Calculated properties

Compound, Space group, Case, Functional, Result
Sr5PtAg2, "C2/c, no. 15", "Cd atom occupying an Ag lattice site (Cd_Ag), 25% Cd", DFT-r2SCAN, density of states within about 0.4 eV of the Fermi level 0.612 states/eV per atom
Y2PTe, "Cmcm, no. 63", -, MS-PBEl, density of states within about 0.4 eV of the Fermi level 0.380 states/eV per atom
Ba2Rh3PdSb4, "C222, no. 21", "As atom occupying a Sb lattice site (As_Sb) (site 2 of 3), 1 in 12", DFT-HSE06, density of states within about 0.4 eV of the Fermi level 0.443 states/eV per atom
Hf3Ni4Ge2Si2, "C2/m, no. 12", -, DFT-HSE06, density of states within about 0.4 eV of the Fermi level 0.248 states/eV per atom
beta-Ti3Au, "Pm-3n, no. 223", "Sc atom occupying an Au lattice site (Sc_Au), 1 in 8", N12, density of states within about 0.4 eV of the Fermi level 1.286 states/eV per atom
Mn3GaVSe8, "R3m, no. 160", -, DFT-r2SCAN, density of states within about 0.4 eV of the Fermi level 0.393 states/eV per atom; spin polarisation near the Fermi level 95.98 %; largest spin moment on one atom 3.856 μB
Mg3Y3Cu2Zn, "P31m, no. 157", -, DFT-HSE06, density of states within about 0.4 eV of the Fermi level 0.602 states/eV per atom
Hf4GaC3, "P6_3/mmc, no. 194", -, SOGGA, density of states within about 0.4 eV of the Fermi level 0.201 states/eV per atom
In2Ir2O7, "Fd-3m, no. 227", -, DFT-PBEsol, density of states within about 0.4 eV of the Fermi level 0.619 states/eV per atom; shear modulus (Hill average) 92.04 GPa; Young's modulus (Hill average) 240.0 GPa; elastic constant C11 333.4 GPa; elastic constant C12 139.3 GPa; elastic constant C44 88.86 GPa
Zr5Ga2Sb, "Fmmm, no. 69", "Sn atom occupying a Sb lattice site (Sn_Sb), 1 in 4", BEEF-vdW, density of states within about 0.4 eV of the Fermi level 1.159 states/eV per atom
L12 TaRh3, Pm-3m, "Cd substituting for Ta, 1 in 8", OFR2, density of states within about 0.4 eV of the Fermi level 0.700 states/eV per atom
MoSi2-type Au2Al, -, -, v2-sregTM, density of states within about 0.4 eV of the Fermi level 0.239 states/eV per atom